Calculated properties

When a neutral As-on-Al antisite (site 2 of 4) in Al3P2As (P-4m2) (simulation box of 48 atoms) is calculated with HSE06, the calculated width of the largest electronic gap close to E_F is 0.479 eV and the calculated energy gap between occupied and unoccupied states is 0.174 eV.
When a neutral I vacancy in K2LaO6I (Fm-3m) (simulation box of 40 atoms) is calculated with RS-DDH, the calculated width of the largest electronic gap close to E_F is 1.843 eV, the M_tot per cell is 1 μ_B and the largest atomic spin magnetic moment is 0.091 μ_B.
When Nb5Tl (Cmmm) is calculated with r2SCAN-L, the electronic density of states near the Fermi level (within about 0.4 eV) is 0.854 states/eV per atom.
When Si at the Ga position (site 1 of 5) in SrZn3Ga9 (C2/m) (with 11.1% silicon) is calculated with r²SCAN, the electronic density of states near the Fermi level (within about 0.4 eV) is 0.322 states/eV per atom.
We ran r2SCAN+D3(BJ) on Ti2Nb2CN3 (P4/mmm) and found that its electronic density of states near the Fermi level (within about 0.2 eV) is 0.410 states/eV per atom.
We ran SevenNet-0 (machine-learned potential) on Ta6WC7 (C2/m) (remark: without LO-TO splitting) and found that its top zone-centre optical mode is 566 cm^-1.
When the (110) surface of Sc5Pt4Ga (P4/mmm) (9.3 Å film) is calculated with HSE06 (remark: doubtful: it includes the strain energy of another functional's geometry), the surface energy is 1.23 J/m2.
We ran HSE06 on Zn at the In position in thortveitite-type indium disilicate (1/6 substitution) and found that its calculated width of the largest electronic gap close to E_F is 3.526 eV, its calculated energy gap between occupied and unoccupied states is 1.153 eV, its M_tot per cell is 1 μ_B and its largest atomic spin magnetic moment is 0.296 μ_B.
We ran SG4 on V3WCr(110) surface (C2/m) (8.7 Å thick layer) and found that its electronic density of states near the Fermi level (within about 0.2 eV) is 1.120 states/eV per atom.
We ran r2SCAN+rVV10 on a neutral Co vacancy (9-fold site) in Hf2Co12Si7 (P-6) (42-atom cell) (remark: doubtful: the moment doesn't fit the electron count, so bands are partly filled on this k-mesh) and found that its M_tot per cell is 10.36 μ_B and its largest atomic spin magnetic moment is 1.359 μ_B.
When Ga5N2As2Sb (R3m) is calculated with r²SCAN, the lattice parameter a is 3.742 Å, the lattice constant c is 46.91 Å, the density is 5.676 g/cc, the average nearest-neighbor distance is 2.200 Å and the closest atom–atom distance is 1.939 Å.
We ran HSE06 on the (0001) surface of TiW3 (R-3m) (5.5 Å film) (remark: doubtful: it includes the strain energy of another functional's geometry) and found that its surface energy is 3.67 J/m2.